Within r²SCAN+rVV10, Bi2 K1 [C2/m] is found to have a mean surface energy of the equilibrium shape of 0.33 J/m², a share of the equilibrium shape on its main form of face of 28 %, a flatness of the equilibrium shape of 1.07, an elongation of the equilibrium shape of 1.31, a sphericity of the equilibrium shape of 0.90 and a formation energy of a 5 nm particle of -0.214 eV per atom. Within r²SCAN, the Ba7 K1 Nb4 O24 Sc4 (210) surface [P-43m] is found to have a surface energy of 1.33 J/m2. Nb2 O8 Rb1 Ta1 [Cmcm] was studied in r²SCAN+rVV10, where its volume equals 15.4 Å³/atom. Nb1 S2 Sn1 [P63/mmc] was studied in r²SCAN+rVV10, where its bulk modulus equals 82 GPa. Within r²SCAN, O9 Si4 Sr1 [Pbcm] is found to have a formation energy of -3.07 eV/atom. Within HSE06, B2 O6 Zn3 [Pnnm] is found to have a calculated least direct gap of 4.72 eV, a density of 4.96 g/cm³ and an energy above competing phases of 76 meV/atom. Zn3Al2As4 [P-42m] was studied in HSE06, where its calculated band gap equals 0.00 eV. Li4Sc3Zr7Ir8Cu3Sn6Sb4 [P2] was studied in r²SCAN, where its net magnetic moment equals 0.00 μB/atom.